First-principles data

Q: What does r2SCAN+U give for SrYCoMnO6 (P-1, triclinic)?
A: The largest atomic magnetic moment is 2.92 μ_B, the saturation magnetic polarisation Js is 0.73 T and the lowest energy among non-FM spin configurations, referenced to FM is 5 meV per magnetic atom.

Task: estimate the DFT (PBE) result for Os7ZnB2 (P-3m1, trigonal).
Answer: cell volume per atom 12.8 A^3/atom

Task: estimate the DFT (r2SCAN) result for La2CuFeO6 (R-3).
Answer: calculated electronic band gap 0.15 eV

Q: What does DFT (r2SCAN) give for ordered YMg0.5Cd0.5 (Fm-3m, cubic)?
A: The largest atomic magnetic moment is 0.07 μ_B, the saturation magnetic polarisation Js is 0.03 T, the abs((N_↑ − N_↓)/(N_↑ + N_↓)) at EF is 19 % and the lowest energy among non-FM spin configurations, referenced to FM is 1 meV per magnetic atom.

Task: estimate the r2SCAN+U result for KTiO2 (I-42d, tetragonal).
Answer: mass density 3.12 g/cm^3 and E_hull (compound itself excluded from the hull) 92 meV per atom

Task: estimate the DFT (r2SCAN) result for TmPdZn (Pnma, orthorhombic).
Answer: Bader charge on Pd -1.40 e

Task: estimate the DFT (PBE) result for Zr2AlN MAX phase (compare: mixture).
Answer: V_atom (PBE) 16.51 A^3/atom and formation energy (DFT-PBE) -1.100 eV/atom

Q: What does DFT (PBE) give for Hf2FeCoSb2 (I-42d, tetragonal)?
A: The cell volume per atom is 18.9 A^3/atom.

Q: What does DFT (r2SCAN) give for Mn2OsBe3 (P63/mmc, hexagonal)?
A: The formation energy is -0.16 eV/atom.

Task: estimate the DFT (PBE) result for Ba2Pt2Ge (Fdd2, orthorhombic).
Answer: cell volume per atom 26.6 A^3/atom

Q: What does DFT (r2SCAN) give for KLaTi2S6 (C2/m, monoclinic)?
A: The elastic shear modulus is 14 GPa and the E-modulus is 35 GPa.

Task: estimate the r2SCAN+rVV10 result for MnBe2P2 (P42/nmc, tetragonal).
Answer: total magnetic moment per atom 0.00 μB per atom

Q: What does HSEsol give for KAlS2 (I-42d, tetragonal)?
A: The calculated direct gap Eg^dir is 4.80 eV, the mass density is 2.20 g/cm^3 and the E_hull (compound itself excluded from the hull) is 53 meV per atom.

Q: What does DFT (PBE) give for CsNaSiAs2 (Cmme)?
A: The total magnetic moment per atom is 0.00 μB per atom.

Task: estimate the PBEsol+DMFT at 600 K with a fixed double counting, paramagnetic result for TiFeCoGe (R-3m, rhombohedral) (double counting: fixed, kelvin: 600).
Answer: DMFT spectral gap in the paramagnetic state 0.0 eV, DMFT mass enhancement 1.9, DMFT Sommerfeld coefficient per mole of formula units 29.6 mJ/(mol K²), maximum single-axis long-lived local moment of the paramagnetic phase from DMFT 0.5 μ_B and largest DMFT instantaneous local moment m_inst along the spin quantisation axis 1.71 μ_B

Task: estimate the r2SCAN+U+rVV10 result for CsVO2 (I-42d, tetragonal).
Answer: mass density 4.88 g/cm^3